First-principles data

According to HSE06 on r2SCAN geometries, Zn2SnO4 (P4122) doped with 3.1×10^21 cm^-3 Zr on Sn sites (25% substitution) (periodic array of neutral dopants, at the undoped r2SCAN lattice, no spin-orbit coupling) (remark: not checked against measurements) has a mean position above Ev of the Zr d level in the conduction band of 6.60 eV, a lowest energy of the zirconium d level in the conduction band, referenced to the top of the valence band of 5.97 eV, an energy above the valence band edge of the top of the Zr d level in the conduction band of 7.13 eV, a proportion of states occupied in the conduction-band Zr d level of 0.0 % and a Zr character of the Zr d level in the conduction band of 62 %.